Computed values

| Compound | System | Method | Remark | C_Q (e²qQ/h) of ¹⁷O [MHz] |
|---|---|---|---|---|
| a-InGaO (In:Ga = 2:1) | O atom (bonded to 2 In and 1 Ga; 2.98 Å from the defect) at interstitial H (charge -1; as H on metal; nearest metals Ga at 1.5 Å, In at 2.5 Å, Ga at 2.6 Å, Ga at 3.1 Å and In at 3.4 Å) | HSE06 on r2SCAN geometries | such values missed their lab check; a learned potential made the glass; usually not the lowest form at this charge; includes a lasting rearrangement of the glass | 5.37 |